DFT results

Task: estimate the r2SCAN on HSE06 geometries result for the (Li<sub>Al</sub>–Si<sub>Al</sub>) defect complex in AlN (charge 0, spin 1/2, about C1 symmetry, nucleus: N with 3 Al at 1.88 to 1.89 Å and 1 Li at 2.36 Å, with the most spin) (remark: in a test radical the isotropic part was over 25% off the all-electron value).
Answer: isotropic hyperfine parameter A<sub>iso</sub> of ¹⁴N 41.1 MHz and dipolar hyperfine coupling T of ¹⁴N (A∥ = A<sub>iso</sub> + 2T) 32.5 MHz